DFT results

Crystal; Space group; System; Theory; Remark; Eb (positive if bound) [eV]
Ru; P63/mmc; Si_Ru–Si_Ru defect pair, 96-site cell, d_pair = 3.82 Å, site-to-site distance 3.79 Å, 4 host neighbors in common; RPBE on rescaled r2SCAN geometries; "the same calculation in r2SCAN missed its lab check on indium's pairs in Cu and Ag; the interaction reaches far, so further shells and periodic images may matter"; 0.003